First-principles data

r2SCAN gives Y4SiAs2Se (#119) a ħω_p of 1.88 eV, an rms electron group velocity at E_F of 5.38 ×10⁵ m/s, an interconnect figure of merit ρλ of 79.5 ×10⁻¹⁶ Ω m², a plasma frequency along the direction where it is lowest of 1.82 eV, a largest principal value of ω_p of 2.00 eV and a ρ × λ (best axis) of 71.7 ×10⁻¹⁶ Ω m².
r²SCAN+U predicts that Cs2U3TaO12 (#12) has an energy above hull (E_hull) of 5 meV per atom and a crystallographic density D_x of 6.74 g/cm3.
r2SCAN gives Hf2Ti4Sn3C3 (#15) a D(E_F) of 0.42 per eV per atom.
r2SCAN gives Ba2Pd2Zn (#15) a single-crystal elastic constant C44 of 18.0 GPa, a single-crystal elastic constant C55 of 21.4 GPa, a single-crystal elastic constant C66 of 13.5 GPa, a single-crystal elastic constant C15 of -2.6 GPa, a single-crystal elastic constant C25 of 4.5 GPa and a single-crystal elastic constant C35 of -1.3 GPa.
r2SCAN gives α-Mg4B2S6O25 an n-type DOS effective mass of 0.54 m₀, an effective conduction band density of states (300 K) of 1e+19 cm^-3, a ΔE to next CB of 1.78 eV, a hole mass of 20 m₀, a hole DOS mass m_dh of 24 m₀ and a valence-band effective DOS at 300 K of 2.9e+21 cm^-3.
r2SCAN gives MgZr12Al3 (#123) (remark: metallic, and in good metals electrons carry most of the heat) a Pugh's ratio B/G of 1.78, a P-wave velocity V_P of 5.38 km s⁻¹, a transverse speed of sound of 3.05 km s⁻¹, an average acoustic velocity of 3.39 km s⁻¹, a Debye temperature of 364 K and an amorphous limit of the lattice thermal conductivity of 0.83 W m⁻¹ K⁻¹.
r2SCAN predicts that FePt (#51) has a Fe 3d orbital occupancy per atom of 6.5, a barycentre of the filled part of the Fe 3d band referenced to the Fermi energy of -3.53 eV, a Pt 5d orbital occupancy per atom of 9.1 and a barycentre of the filled part of the Pt 5d band referenced to the Fermi energy of -3.79 eV.
r2SCAN gives MoFe6Al5 (Cmmm) a formation energy per atom of -0.14 eV per atom.